DFT results

With MS2, we obtain for Sn2BiKO6 in #123 a computed VBM–CBM gap of 2.13 eV.

With DFT (PBE), we obtain for GaAuSSe in #24 (remark: without LO-TO splitting) a highest phonon wavenumber at q = 0 (without LO–TO splitting) of 316 cm^-1.

With DFT (r2SCAN), we obtain for Pt2ThSi2 in #129 (-1% isotropic strain within the (001) plane) a lowest zone-centre optic mode frequency (negative when imaginary) of 70.76 cm^-1.

Calculations on SnGe3Se4 in #6 (-2% uniaxial strain parallel to [100]) with rev-vdW-DF2 yield a CBM effective mass of 0.22 m_0.

With DFT (PBE), we obtain for LiAlTi2O6 in P4/mmm (on the lattice of LiAlZr2O6) a computed minimum vertical band gap of 0.806 eV.

With DFT (PBEsol), we obtain for In4O4SSe in Pmmm (+2% biaxial strain in the (001) plane) a computed VBM–CBM gap of 0.00 eV.

With revPBE, we obtain for Zr3MoC4 in C2/m (+4.5% uniaxial strain along [001]) a near-Fermi-level density of states (DOS, window half-width ≈ 0.2 eV) of 0.366 states/eV per atom.

Calculations on L10 NiPt with SevenNet-0 (machine-learned potential) yield a lowest zone-centre optic mode frequency (negative when imaginary) of 141.3 cm^-1.